{"compound": "intermetallic V3Mn4Al", "space_group": "Pmmm, orthorhombic", "method": "DFT-r2SCAN", "net moment [μB/atom]": 0.51}
{"compound": "Be2GeSiN4", "space_group": "Pmc21, orthorhombic", "method": "DFT-r2SCAN", "net moment [μB/atom]": 0.00}
{"compound": "Ce8Pt2ZrO20", "space_group": "C2/m", "method": "r²SCAN+U", "net moment [μB/atom]": 0.00}
{"compound": "scandium zirconium silicide (Sc2ZrSi2)", "space_group": "P4/mbm, tetragonal", "method": "DFT-r2SCAN", "net moment [μB/atom]": 0.00}